Simulation summary

Calculations on Pt₂Ni₃Al₅(110) surface (P4/mmm) (d_slab = 6.3 Å) with r²SCAN yield a surface energy σ of 1.46 J/m².

With r²SCAN, we obtain for the neutral aluminum vacancy (VAl) in Nb₂Mo₄IrAl (Pm) (calculated in a cell of 32 atoms) a mean outward relaxation of the nearest neighbours around the defect of -0.018 angstrom and a maximum host-atom displacement Δr_max of 0.145 angstrom.

Calculations on the neutral silicon vacancy (VSi) (14-fold site) in Ti₃TaGe₂Si₆ (C222) (calculated in a cell of 24 atoms) with HSE06 yield an average DOS within approximately ±0.4 eV of the Fermi level of 0.332 states/eV per atom.

With HSE06, we obtain for cobalt phosphoselenide(001) surface (Pbca) (d_slab = 11.1 Å) a CBM depth below vacuum of 4.24 eV.